Simulation summary

crystal & space group & case & theory & remark & top zone-centre optical mode [1/cm] \\
\hline
intermetallic Ag$_{3}$Rh$_{3}$Ir$_{6}$Al$_{4}$ & Cm & - & DFT-r2SCAN & without LO-TO splitting & 356 \\
LiAgBa$_{2}$Te$_{2}$F$_{2}$ & P-4m2 & - & DFT-PBEsol & without LO-TO splitting & 320 \\
PuCoC$_{2}$ (plutonium cobalt carbide) & Amm2 & (001) biaxial strain, ε = +2.25% & DFT-r2SCAN & doubtful; without LO-TO splitting & 1248 \\
HfTiN$_{2}$O & I4mm & - & SevenNet-0+D3(BJ) (machine-learned potential) & without LO-TO splitting & 720 \\
AgNa$_{2}$AsS$_{4}$ & Pmn2$_{1}$ & - & MACE-MPA-0 (machine-learned potential) & without LO-TO splitting & 367 \\
matlockite-type BaFCl & P4/nmm & on the lattice of BaFBr & PBEsol+D3 & without LO-TO splitting & 266 \\
Y5P4Sb & R-3m & - & PET-OMAD-S (machine-learned potential) & without LO-TO splitting & 309 \\
C$_{4}$H$_{12}$Br$_{4}$FeP & F-43m & (001) biaxial strain, ε = +1% & r2SCAN+D3(BJ) & without LO-TO splitting & 3135 \\
intermetallic Y$_{3}$In$_{4}$Al$_{2}$ & C2/m & - & DFT-PBEsol & without LO-TO splitting & 287 \\
Ba$_{2}$ScMoO$_{6}$ (barium scandium molybdenum oxide) & Fm-3m & - & MACE-MPA-0 (machine-learned potential) & without LO-TO splitting & 711 \\
Sr$_{2}$Ta$_{3}$O$_{8}$ (strontium tantalum oxide) & C2/m & - & MACE-MPA-0 (machine-learned potential) & without LO-TO splitting & 608 \\
intermetallic Ta$_{8}$Ru$_{3}$Cd & P4/mmm & - & DFT-PBEsol & without LO-TO splitting & 204 \\
BaHgAsF & P4/nmm & - & DFT-PBEsol & without LO-TO splitting & 237 \\
intermetallic LaY$_{4}$ & I4/m & - & PET-OMat-S (machine-learned potential) & without LO-TO splitting & 120 \\
CdSiF$_{6}$ & R-3 & - & DFT-PBEsol & without LO-TO splitting & 700 \\
AgBSi4N4 & P-43m & - & DFT-PBEsol & without LO-TO splitting & 1229 \\
CrHf$_{2}$NbN$_{4}$ (chromium hafnium niobium nitride) & I-4m2 & - & PET-OMat-S (machine-learned potential) & without LO-TO splitting & 579 \\
intermetallic CaAgPb$_{2}$ & P4/nmm & - & DFT-HSE06 & without LO-TO splitting & 166 \\
Ba$_{2}$OsBiO$_{6}$ (barium osmium bismuth oxide) & R-3 & - & MACE-MPA-0 (machine-learned potential) & without LO-TO splitting & 664 \\
Au$_{4}$MnTe$_{4}$ (gold manganese telluride) & I-42m & - & SevenNet-0 (machine-learned potential) & doubtful: it relaxed to a cell whose proportions differ from the given one's by over 8%; without LO-TO splitting & 147 \\
ordered RbNaAgSb$_{0.5}$P$_{0.5}$ & Pm & - & PET-MAD-S 1.6+D3(BJ) (machine-learned potential) & without LO-TO splitting & 308 \\
Ca2TiSe4 & Cmmm & - & DFT-PBEsol & without LO-TO splitting & 264 \\
Ir2Co8NiRh & C2 & - & PET-OMat-S (machine-learned potential) & without LO-TO splitting & 255 \\
SrRu$_{2}$Se$_{6}$ (strontium ruthenium selenide) & P-31m & - & MACE-MPA-0 (machine-learned potential) & without LO-TO splitting & 187 \\
AlSe & - & sheet, +1% biaxial strain in its plane & DFT-r2SCAN & without LO-TO splitting & 456 \\
intermetallic FeCoIn & I4mm & - & MACE-MPA-0 (machine-learned potential) & without LO-TO splitting & 210 \\
LiNCO & R3m & - & PET-MAD-S 1.6 (machine-learned potential) & without LO-TO splitting & 2275 \\
ordered LaPt$_{2}$Ga$_{0.5}$Al$_{1.5}$ & P-4m2 & - & DFT-PBEsol & without LO-TO splitting & 341 \\
ZnHg$_{2}$S$_{2}$Se & Cmc2$_{1}$ & - & Stillinger-Weber (force field) & without LO-TO splitting & 416 \\
Sr4CaZn & P4/mmm & - & DFT-HSE06 & without LO-TO splitting & 124 \\
Tl$_{2}$PuCl$_{6}$ (thallium plutonium chloride) & P-3m1 & - & DFT-PBEsol & without LO-TO splitting & 297 \\
Mg4AuCu2Ga & R-3m & - & DFT-PBEsol & without LO-TO splitting & 267 \\